First-principles data

compound & symmetry & method & bulk modulus [GPa] \\
\hline
cubic Hf3InB & Pm-3m & optPBE-vdW & 125 \\
monoclinic Lu3ScHf2C4 & C2 & PET-MAD-S 1.6 (machine-learned potential) & 114 \\
tetragonal Ca2Mg3La & P4/mmm & SevenNet-0 (machine-learned potential) & 26 \\
rhombohedral Ga5PAs3Sb & R3m & PET-OMat-S+D3(BJ) (machine-learned potential) & 63 \\
rhombohedral BaMg2Cu & R3m & MACE-MPA-0 (machine-learned potential) & 24 \\
triclinic RbAlBr6 & P1 & DFT (PBEsol) & 5 \\
Ba3Ta2O8 & R-3m & DFT (PBEsol) & 75 \\
hexagonal ScNiAl & P63/mmc & PET-OMat-S (machine-learned potential) & 101 \\
monoclinic Ti3CN2 & Cm & DFT (PBEsol) & 258 \\
orthorhombic MnFe2In3 & Cmmm & DFT (PBEsol) & 111 \\
rhombohedral In2Ga3As3Sb2 & R3m & PET-OMat-S (machine-learned potential) & 46 \\
trigonal TaTi2W3C3 & P3m1 & PET-OMat-S (machine-learned potential) & 232 \\
tetragonal MgPtAl5 & P4/mmm & MACE-MPA-0 (machine-learned potential) & 94 \\
tetragonal Cu2ZnI4 & P-42m & GFN1-xTB (tight binding) & 25 \\
rhombohedral Al7P3As4 & R3m & DFT (PBEsol) & 78 \\
tetragonal Ta2Pt & I4/mcm & DFT (PBEsol) & 253 \\
tetragonal SrAu2As2 & I4/mmm & PET-OMAD-S (machine-learned potential) & 76 \\
cubic Li2CuBi & F-43m & DFT (PBEsol) & 50 \\
Sc2NiBi & Amm2 & HSE06 hybrid DFT & 86 \\
tetragonal Li2AgPO4 & I-42m & DFT (PBEsol) & 78 \\
tetragonal K2Mg2PSb & P4mm & DFT (PBEsol) & 27 \\
orthorhombic Ti3Ta6MoW2 & Immm & PET-OMAD-S (machine-learned potential) & 168 \\
tetragonal BaZnGa & P4/nmm & DFT (PBEsol) & 27 \\
tetragonal TaRhNi2 & I4/mmm & MACE-MPA-0 (machine-learned potential) & 247 \\
In3P2As & Pmm2 & GFN1-xTB (tight binding) & 62 \\
Ca2CdSe2F2 & P-4m2 & DFT (PBEsol) & 61 \\
Ga3AlN2P2 & Cmm2 & HSE06 hybrid DFT & 126 \\
tetragonal SrIr2In2 & I4/mmm & r2SCAN meta-GGA & 108 \\
rhombohedral InGa2AlSb4 & R3m & PET-MAD-S 1.6 (machine-learned potential) & 47 \\
CaLaIr & P3m1 & PET-MAD-S 1.6 (machine-learned potential) & 26 \\
tetragonal NiAgIn4 & P4/mmm & DFT (PBEsol) & 75 \\
rhombohedral Nb2AlN & R-3m & DFT (PBEsol) & 180 \\